| Crystal | Space group | System | Theory | Remark | Result |
|---|---|---|---|---|---|
| reconstructed clean m-HfO2(001) surface, subsequently with O exchanged for 2 Cl (5.7 per nm²) | - | recoil ejection of HfCl4 from the surface, kick along the outward normal to the group HfCl4 as a whole with ligands that it shared with its neighbours, which has 2 Hf-O and 3 Cl-Hf bonds to the surface and whose Hf lies 2.26 Å below the highest atom, 1.06 nm² cell at 0 K | r2SCAN molecular dynamics | not checked against measurements; may be off, as the trajectory didn't conserve energy well; the threshold for a recoil of one of its atoms alone could be quite different | threshold recoil energy 6.54 eV; minimum recoil energy for ejection over the removal energy at frozen geometry 0.76 |
| reaction Mo(PhEt)2* → Mo(PhEt)* + PhEt* on Mo(110) precovered with 1.1 PhEt per nm² | - | 1.75 nm² cell, PhEt: ethylbenzene | harmonic transition-state theory on r2SCAN+rVV10//rev-vdW-DF2 | the same calculation in rev-vdW-DF2 missed its lab check on clean surfaces' barriers; only an estimate, as no saddle converged; may be too fast, as any rise to the separated fragments isn't counted | log10 of the rate constant of the forward reaction in s⁻¹ at 200 °C 3.1; log10 of the rate constant of the forward reaction in s⁻¹ at 300 °C 4.6; log10 of the rate constant of the forward reaction in s⁻¹ at 400 °C 5.7 |
| AlH(CH3)2 on Al-terminated Al3Ta(110) with 8.6 preadsorbed CH3O per nm² | - | 1.4 nm² cell | RPBE//rev-vdW-DF2 | the same calculation in rev-vdW-DF2 missed its lab check on clean surfaces; the surface itself rearranges; the layer rearranges into a higher form than its reference, and a lower one may exist; an adsorbed state may be short-lived; the layer has a lower arrangement that the search missed | adsorption energy (negative values indicate binding) 0.52 eV |
| (101)-oriented alpha-cristobalite SiO2 with 4.9 Q3 Si-OH surface sites per nm² | - | band of the O-H stretch of hydrogen-bonded OH bonded to Ge (mixed with the O-H stretch of hydrogen-bonded OH bonded to Si; the lower in wavenumber of 2 such; one mode per cell) at the reacting site before the step Ge-O-H* + Hf(NMe2)4 → Ge-O-Hf(NMe2)3* + HNMe2 (earlier: GeCl4 binds at O-H and loses Cl as HCl, then H2O replaces the grafted group's Cl with OH, releasing HCl (three times)), 1.6 nm² cell | r2SCAN+rVV10 | not checked against measurements | infrared intensity per cell for polarization perpendicular to the surface 11 km/mol |
| SiH2I2 adsorbed on a bare AlN(10-10) slab | - | coverage 1.08 per nm², intact | r2SCAN+rVV10 | at best metastable, as a reacted form is lower in r2SCAN+rVV10 | E_def(surface) 1.12 eV; deformation energy of the adsorbate 2.95 eV; interaction energy (E_int) of the distorted fragments, adsorbate and surface -7.36 eV; Ec^nl contribution to E_ads -0.47 eV; ΔZPE_ads 0.05 eV; ω_max of the adsorbate (harmonic) 2274 cm^-1 |
| surface reaction HCOOH(ads) → HCO(ads) + OH(ads) on CH2CHCH2-covered Ru(0001) (2.9 CH2CHCH2 per nm²) | - | 1.02 nm² cell | optB88-vdW//rev-vdW-DF2 | the same calculation in rev-vdW-DF2 missed its lab check on clean surfaces' barriers | activation energy (Ea) relative to the adsorbed reactant state 0.12 eV; change in transition-state energy from the clean surface, with both energies relative to the gas -0.17 eV |
| MgZnO2 (Pmc21) with 12.5% of the Zn sites occupied by Ga (2.6×10²¹ cm⁻³) | - | ordered alloy, periodic array of neutral dopants, at the undoped r2SCAN lattice, no spin-orbit coupling | HSE06 on r2SCAN geometries | this method missed its lab check | m*_opt along a (rigid-band model of the undoped host at the same electron density) 0.567 m_e; b-axis optical effective mass of the pure host with the Fermi level rigidly shifted to give the same electron density 0.584 m_e; optical effective mass for E ∥ c (pure host, rigid bands, equal electron count) 0.574 m_e |
| amorphous InGaZnO4 with 6.9 OH per nm² | - | band of the bend of OH bonded to two Zn (the higher in wavenumber of 2 such; one mode per cell) at the reacting site before the step O-H* + Si(OEt)4 → O-Si(OEt)3* + EtOH, 1.2 nm² cell | PBEsol | not checked against measurements; one small patch, and a learned potential made the glass; rough, from few k-points | IIR per cell (in-plane, x + y) 86 km/mol |
| iridium | #225 | decohesion at a (111) layer of interstitial carbon atoms, 3.91 C per nm² or 1 per 4 primitive cells of the plane, neutral cell, cut between atomic planes 2.22 Å apart | r2SCAN | not checked against measurements | change in relaxed ideal work of fracture per C atom (energy at the new surface minus that in the bulk, negative if embrittling) -2.22 eV; relaxed (W_sep − W_sep,pure)/W_sep,pure -27.5 %; relaxed W_sep (total for the two surfaces) 3.65 J m⁻² |
| single oxygen vacancy flanked by 2 N that substitute for 2 O, near the interface of amorphous SiO2 on amorphous InGaZnO4 | - | 6.4 Å into the amorphous InGaZnO4 from interface 1 | HSE06 | one site in one model; this method missed its lab check | isotropic HFCC (14N) of the atom with the largest spin population, charge state +3 34.3 MHz |
| extra oxygen atom in an interstitial position near the boundary between Al2O3 (amorphous) and In2O3(001) (bixbyite) | - | 2.7 Å into the amorphous Al2O3 from interface 2, bonded to 1 Al + 1 In + 1 O at charge +2, bonded to 2 Al + 2 In at charge -2 | HSE06 | one site in one model; its depth differs with its charge | integrated spin density in charge state +1 1 μ_B; distance from the O atom to its nearest bonded neighbour, O, charge state +1 1.451 angstrom; IAO charge on the oxygen atom (q = +1) -0.44 e; highest Hirshfeld atomic spin density, on O, q = +1 0.75 μ_B |
| EtOH on the clean InAs(110) surface | - | coverage 0.64 per nm², intact | rev-vdW-DF2//r2SCAN+rVV10 | the same calculation in r2SCAN+rVV10 missed its lab check | E_ads (negative for stable adsorption) -0.82 eV |